DFT results

formula & symmetry & method & result & expt. \\
\hline
Mg-Pt-Al compound MgPt2Al & P4/mmm, no. 123 & PET-OMAD-S (machine-learned potential) & compression modulus 164 GPa & - \\
Ta-Au compound TaAu & P4/nmm, no. 129 & LAK & cell volume per atom 18.3 Å^3/atom & - \\
tantalum germanide (Ta2Ge) & I4/mmm, no. 139 & PBEsol & basal-plane ρ_e-ph at room temperature 24.87 micro-ohm cm; phonon-limited resistivity along the c axis at room temperature 15.00 micro-ohm cm; total EPC strength λ 0.427; average distance an electron travels between collisions at room temperature 6.122 nm & Ta2Ge (phase not stated): resistivity 330 μΩ cm (298 K) \\
lead cadmium telluride (Pb3CdTe4) & Cmmm, no. 65 & PBEsol & lowest optical-branch frequency at the BZ center (negative for an imaginary mode) 21.34 cm-1 & - \\